DFT results

Ti₈CN₄ (space group P4̄m2) was studied in r²SCAN+DMFT at 600 K with no U on the anions, where its conductivity spectral weight from 0 to 0.5 eV in DMFT, normalised to its band-theory value equals 95 %, its visible light transmittance of a 10 nm film (DMFT) equals 27 %, its solar absorptivity of the planar metal surface from dynamical mean-field theory equals 44 %, its DMFT absorption coefficient at 633 nm equals 60.8 per μm, its DMFT-calculated reflectivity R at λ = 633 nm equals 53 % and its Eg from paramagnetic DMFT optics equals 0.0 eV.
Within r²SCAN+DMFT at 600 K with no U on the anions, Ti₂ScN₃ (space group C2/m) is found to have a conductivity spectral weight from 0 to 0.5 eV in DMFT, normalised to its band-theory value of 97 %, a visible light transmittance of a 10 nm film (DMFT) of 79 %, a solar absorptivity of the planar metal surface from dynamical mean-field theory of 37 %, a DMFT absorption coefficient at 633 nm of 38.8 per μm, a DMFT-calculated reflectivity R at λ = 633 nm of 64 % and an Eg from paramagnetic DMFT optics of 0.0 eV.
Within r²SCAN+DMFT at 600 K with no U on the anions, Ni₂CuO₄ (space group Fd3̄m) is found to have a conductivity spectral weight from 0 to 0.5 eV in DMFT, normalised to its band-theory value of 76 %, a daylight transmittance of a 10 nm film of the metal from dynamical mean-field theory of 35 %, a DMFT solar absorptance of a flat surface of 62 %, a DMFT absorption coefficient at 5000 nm of 25.5 per μm, a DMFT-calculated reflectivity R at λ = 5000 nm of 86 % and an Eg from paramagnetic DMFT optics of 0.0 eV.
Ni₆Mg₄Ge₂AsO₁₆ (space group C2/m) was studied in r²SCAN+DMFT at 600 K with no U on the anions, where its conductivity spectral weight from 0 to 0.5 eV in DMFT, normalised to its band-theory value equals 32 %, its daylight transmittance of a 10 nm film of the metal from dynamical mean-field theory equals 95 %, its DMFT solar absorptance of a flat surface equals 86 %, its DMFT absorption coefficient at 5000 nm equals 17.7 per μm, its DMFT-calculated reflectivity R at λ = 5000 nm equals 86 % and its Eg from paramagnetic DMFT optics equals 0.0 eV.
LuNi7O12 (space group Im-3) was studied in r²SCAN+DMFT at 600 K with no U on the anions, where its conductivity spectral weight from 0 to 0.5 eV in DMFT, normalised to its band-theory value equals 104 %, its daylight transmittance of a 10 nm film of the metal from dynamical mean-field theory equals 46 %, its DMFT solar absorptance of a flat surface equals 60 %, its DMFT absorption coefficient at 5000 nm equals 27.6 per μm, its DMFT-calculated reflectivity R at λ = 5000 nm equals 88 % and its Eg from paramagnetic DMFT optics equals 0.0 eV.
Within r²SCAN+DMFT at 600 K with no U on the anions, V₃Nb₆O₁₁ (space group P3̄m1) is found to have a conductivity spectral weight from 0 to 0.5 eV in DMFT, normalised to its band-theory value of 22 %, a daylight transmittance of a 10 nm film of the metal from dynamical mean-field theory of 39 %, a solar absorptivity of the planar metal surface from dynamical mean-field theory of 64 %, a DMFT absorption coefficient at 633 nm of 28.2 per μm, a DMFT-calculated reflectivity R at λ = 633 nm of 36 % and an Eg (paramagnetic, DMFT optics) of 0.0 eV.
Nd3Ni2B2N3 (space group I4/mmm) was studied in r²SCAN+DMFT at 600 K with no U on the anions (remark: 4f levels left out), where its conductivity spectral weight from 0 to 0.5 eV in DMFT, normalised to its band-theory value equals 101 %, its daylight transmittance of a 10 nm film of the metal from dynamical mean-field theory equals 55 %, its DMFT solar absorptance of a flat surface equals 51 %, its DMFT absorption coefficient at 5000 nm equals 39.0 per μm, its DMFT-calculated reflectivity R at λ = 5000 nm equals 91 % and its Eg from paramagnetic DMFT optics equals 0.0 eV.